Computed values

Calculations on Ta4WRu3 (P4/mmm, tetragonal) with r2SCAN yield a density of 15.71 g cm⁻³, an avg. NN distance rNN of 2.732 Å, an a-axis lattice constant of 3.191 Å, a unit cell dimension c of 12.57 Å and a mean first-shell distance at the Ta site of 2.866 Å.
With r2SCAN, we obtain for Ni5PtCu4Ga2 (C2/m) a density of 10.44 g cm⁻³, an avg. NN distance rNN of 2.464 Å, an a-axis lattice constant of 7.468 Å, a cell length b of 6.845 Å, a unit cell dimension c of 5.799 Å and a conventional unit-cell parameter β of 108.7 deg.
Calculations on Na3InP2 (Ibam, orthorhombic) with r2SCAN yield a density of 2.754 g cm⁻³, an avg. NN distance rNN of 2.738 Å, an a-axis lattice constant of 6.688 Å, a cell length b of 13.77 Å, a unit cell dimension c of 6.437 Å and a mean first-shell distance at the Na site of 3.261 Å.
Calculations on ordered In0.4Ga0.6As (I-4m2, tetragonal) with r2SCAN yield a density of 5.410 g cm⁻³, an avg. NN distance rNN of 2.517 Å, an a-axis lattice constant of 4.126 Å, a unit cell dimension c of 29.33 Å and a ⟨d⟩ from the As site to its 4 NNs of 2.533 Å.
Calculations on NaKSeO4 (I-4, tetragonal) with HSE06 yield a density of 2.340 g cm⁻³, an avg. NN distance rNN of 1.890 Å, an a-axis lattice constant of 5.917 Å, a unit cell dimension c of 8.311 Å and a ⟨d⟩ from the K site to its 4 NNs of 2.719 Å.
With PBEsol, we obtain for MnFeAuAl3 (I4/mmm, tetragonal) a density of 8.169 g cm⁻³, an avg. NN distance rNN of 2.532 Å, an a-axis lattice constant of 4.123 Å, a unit cell dimension c of 18.59 Å and a ⟨d⟩ from the Au site to its 12 NNs of 2.820 Å.
Calculations on ordered In0.25Ga0.25Al0.5P (Amm2, orthorhombic) with r2SCAN yield a density of 3.475 g cm⁻³, an avg. NN distance rNN of 2.384 Å, an a-axis lattice constant of 3.945 Å, a cell length b of 7.899 Å, a unit cell dimension c of 11.12 Å and a ⟨d⟩ from the P site to its 4 NNs of 2.415 Å.
With r2SCAN, we obtain for KAgTl2O2 (Cm) a density of 7.387 g cm⁻³, an avg. NN distance rNN of 2.297 Å, a cell length b of 3.531 Å, a unit cell dimension c of 6.507 Å, a conventional unit-cell parameter β of 117.3 deg and a ⟨d⟩ from the Ag site to its 3 NNs of 2.610 Å.